Calculated properties

Crystal & Space group & Case & Functional & Remark & Electron effective mass m* [mₑ] & expt. \\
\hline
C$_{22}$H$_{12}$N$_2$O$_2$S & P$\bar{1}$, triclinic & at 3 GPa & rev-vdW-DF2 & doubtful & 4.08 & - \\
In$_2$S$_3$ & R$\bar{3}$c, rhombohedral & under +5.4% shear between [11$\bar{2}$0] and [1$\bar{1}$00] & PBEsol & - & 0.08 & - \\
Cs$_2$KInCl$_4$ & Cm, monoclinic & - & EV93 & - & 1.21 & - \\
Cu$_2$InAlO$_4$ & P2/m, monoclinic & +1% equibiaxial strain in (100) & PBEsol+U & - & 0.47 & - \\
CS$_2$ & P4$_2$/mnm, tetragonal & - & HSE06+D3 & - & 1.54 & - \\
C$_{10}$H$_4$Cl$_5$NO$_2$S & P$\bar{1}$, triclinic & - & BEEF-vdW & - & 5.90 & - \\
Na$_2$CdBr$_4$ & Cmmm, orthorhombic & -2.25% [001] uniaxial strain, lateral dimensions fixed & mTASK & - & 0.70 & - \\
WS2 & P-6m2 & +1.5% biaxial strain in the (0001) plane & GFN1-xTB (tight binding) & doubtful: it relaxed to a cell whose proportions differ from the given one's by over 8% & 0.56 & - \\
LuAlO3 & R3m & - & r2SCAN & - & 1.55 & - \\
SiCl4 & I-43m & at 1.5 GPa & LDA & - & 3.07 & - \\
AsCl$_5$ & C2/m, monoclinic & at 0.5 GPa & rev-vdW-DF2 & - & 0.44 & - \\
XeF$_3$ & P2$_1$/c, monoclinic & - & r2SCAN+D3(BJ) & - & 1.75 & - \\
W3S2Se2Te2 & P3m1 & at 1.5 GPa & TASK & - & 0.59 & - \\
Ca2ScSbO6 & Fm-3m & - & r2SCAN & - & 0.40 & - \\
Pd$_3$Ta$_2$S$_8$ & P$\bar{3}$m1, trigonal & - & HSE06+D3(BJ) & - & 1.42 & - \\
Na2ZnSnSe4 & I-42m & at 2 GPa & HSE06 & doubtful & 0.22 & - \\
C22H14N2O2S & C2/c & -0.8% biaxial strain in the (100) plane & SCC-DFTB+LJ (tight binding) & doubtful & 7.69 & - \\
BaBi$_2$S$_6$ & P$\bar{3}$1m, trigonal & - & PBEsol & doubtful: the gap is so narrow that the bands may be inverted & 0.57 & - \\
SrW$_2$Se$_6$ & C2/m, monoclinic & - & LDA & doubtful & 0.34 & - \\
CdTe & R-3m & - & LDA & - & 0.12 & CdTe (phase not stated): electron mass = 0.096 m_e (zone-centre band edge, estimated for 0 K) \\
RbBrCl$_2$ & R$\bar{3}$m, rhombohedral & -2% equibiaxial strain in (0001) & PBEsol & - & 0.98 & - \\
ZnTe & Pnma, orthorhombic & at 1 GPa & r2SCAN & - & 0.24 & ZnTe (F-43m) at ambient pressure: electron mass = 0.12 m_e (average weighted mass) \\
chalcopyrite CuAlS2 & I-42d & -1% biaxial strain in the (001) plane & r2SCAN & doubtful & 0.30 & unstrained CuAlS2 (I-42d): electron mass = 0.12 m_e (single crystal, exciton reflectivity analysis) \\
C$_4$H$_{12}$I$_4$N$_2$ & P$\bar{1}$, triclinic & - & LDA & - & 1.27 & - \\